When W migration in bulk fcc Ir is calculated with r2SCAN (remark: this method missed its lab check), the activation energy including any defect formation is 4.87 eV. We ran RPBE on diffusion of Ag within the plane of the Σ3 (112)/[1-10] symmetric tilt GB of FCC Rh (remark: the same calculation in r2SCAN missed its lab check) and found that its activation energy including any defect formation (along [1-10]) is 2.23 eV, its activation energy including any defect formation (along [11-1]) is 2.43 eV, its activation energy in the easiest direction minus the bulk's is -0.97 eV and its activation energy in the easiest direction minus the bulk's, plus the segregation energy is -1.32 eV. We ran PBEsol on O migration along the Σ9 (114)[1-10] symmetric tilt GB of bcc Nb (remark: the same calculation in r2SCAN missed its lab check) and found that its activation energy including any defect formation (along [1-10]) is 1.03 eV, its activation energy including any defect formation (along [22-1]) is 1.13 eV, its activation energy in the easiest direction minus the bulk's is -0.05 eV and its activation energy in the easiest direction minus the bulk's, plus the segregation energy is -0.04 eV. We ran RPBE on Al diffusion along the Σ19 (331)[1-10] symmetric tilt grain boundary in fcc Cu (remark: the same calculation in r2SCAN missed its lab check) and found that its activation energy including any defect formation (along [1-10]) is 1.03 eV, its activation energy including any defect formation (along [11-6]) is 1.08 eV, its activation energy in the easiest direction minus the bulk's is -0.61 eV and its activation energy in the easiest direction minus the bulk's, plus the segregation energy is -0.67 eV.